Computed values

CaCo₂As₂ (space group P4/nmm), (100) face, 8.1 Å film
functional: MACE-MPA-0 (machine-learned potential)
E_surf: 0.89 J m-2

TiNi₅ (space group Cmmm), (010) face, 15.8 Å film
functional: SevenNet-l3i5 (machine-learned potential)
E_surf: 1.78 J m-2

Hf6CN (space group P-31c), neutral C interstitial, 32-atom cell, from the pure elements
functional: r2SCAN meta-GGA
formation enthalpy: -1.76 eV

LaCoC (space group P42/mmc), neutral C interstitial, 24-atom cell, from the pure elements
functional: DFT-LDA
remark: doubtful: it includes the strain energy of another functional's geometry
formation enthalpy: 0.02 eV

TaPt₂ (space group I4/mmm), (001) face, 12.6 Å film
functional: HSEsol
workfunction: 5.65 eV

Ca₂Pd₄AgSb₃ (space group P-4m2), point defect In_Pd (site 1 of 3), 12.5% In
functional: WC
mean density of states in a window of roughly ±0.4 eV centred on E_F: 0.427 states/eV per atom

CaAg₆Ga₄ (space group P-6m2), point defect Zn_Ga (10-fold site), 25% Zn
functional: vdW-DF3-opt1
mean density of states in a window of roughly ±0.4 eV centred on E_F: 0.360 states/eV per atom

Ta₃W₃Mo (space group R3m), (11-20) face, 6.8 Å film
functional: DFT (PBEsol)
mean density of states in a window of roughly ±0.2 eV centred on E_F: 0.901 states/eV per atom

Ag₂Cu₃ (space group P4/nmm), (001) face, 16.4 Å film
functional: DFT (PBEsol)
mean density of states in a window of roughly ±0.2 eV centred on E_F: 0.294 states/eV per atom

Ga2Al2PSb3 (space group Cm), (010) surface, 8.4 Å film
functional: HSE06 hybrid DFT
theoretical E_g^dir: 1.777 eV

AsOF (space group P2₁/c), point defect P_O, 12.5% P
functional: DFT-LDA
net spin magnetic moment per cell: 1 Bohr magnetons
maximum atom-resolved spin moment: 0.299 Bohr magnetons

Co₂NiCu₅ (space group Pmm2), neutral point defect Cu_Co (site 2 of 2), 32-atom cell
functional: r2SCAN+rVV10
mean density of states in a window of roughly ±0.4 eV centred on E_F: 0.615 states/eV per atom
near-E_F spin polarization: -33.10 %
net spin magnetic moment per cell: 12.65 Bohr magnetons
maximum atom-resolved spin moment: 1.904 Bohr magnetons

Y₆CoBr₁₀ (space group P-1), (010) face, 8.0 Å film
functional: HISS
ionisation energy: 4.24 eV

In₄PAs₂Sb (space group P-42m), neutral point defect v_P, 32-atom cell
functional: DFT-LDA
theoretical occupied-unoccupied gap: 0.000 eV

AlPS₄ (space group C2/m), 2D sheet, 1 layer
functional: r2SCAN+D3(BJ)
theoretical E_g^dir: 2.654 eV

Fe4ZnGaC2 (space group P-6m2), neutral Zn vacancy, 32-atom cell
functional: DFT (PBEsol)
mean density of states in a window of roughly ±0.4 eV centred on E_F: 0.735 states/eV per atom
near-E_F spin polarization: -51.01 %
net spin magnetic moment per cell: 20.07 Bohr magnetons
maximum atom-resolved spin moment: 1.424 Bohr magnetons